Simulation summary

crystal & symmetry & method & remark & result \\
\hline
P6_3/mmc NbSe2(0001)/Cmc2_1 MoP2(010) interface & - & r2SCAN+rVV10 & - & W_sep 0.427 J/m2; minimum atom–atom distance between film and substrate 2.89 Å; work function difference (NbSe2 minus MoP2) 0.877 eV \\
CuBeAlSi2S7 & P61 & r2SCAN & - & net spin moment 0.00 μB/atom \\
Fm-3m RbI(110) covered by Fm-3m Au(110), coincidence cell 4 & - & r2SCAN+rVV10 with HSE06 band edges & this method failed a lab check: a barrier's change between two metals on one substrate & n-type SBH 2.06 eV; p-type SBH 2.54 eV \\
Ta4Ni3B2 & P-62m & r2SCAN & - & ΔHf -0.14 eV atom⁻¹ \\